| compound | symmetry | system | theory | frequency below which phonons contribute 50% of κ_L in 100 nm grains [1/cm] | frequency below which phonons contribute 90% of κ_L in 100 nm grains [1/cm] |
|---|---|---|---|---|---|
| Sr6Sc2Al4O15 | C2 | at 300 K | DFT (r2SCAN) | 58 | 351 |
| TaAgCs2S4 | Fddd | temp. 300 K | r2SCAN+rVV10 | 30 | 115 |